First-principles data

r2SCAN gives gamma-Co2O4Si a capacity for Li down to 1.5 V of 511 mAh/g and a change of volume with Li down to 1.5 V of 54 %.
r2SCAN predicts that monoclinic Co5O12P3 (C2, monoclinic) has a capacity for Li down to 1.5 V of 416 mAh/g and a change of volume with Li down to 1.5 V of 4 %.